formula; space group; functional; result
NiAs-type scandium monotelluride; P6_3/mmc; DFT-r2SCAN; "surface energy of the lowest termination of the easiest face 0.44 J/m²; work function of the lowest termination of the easiest face 3.81 eV"
rhombohedral GaAlSb2; R3m; G₀W₀@r²SCAN (with r²SCAN's spin-orbit coupling added); "computed least direct gap by G0W0 with spin-orbit coupling 0.98 eV; computed excess of the least direct gap over the band gap by G0W0 with spin-orbit coupling 0.00 eV"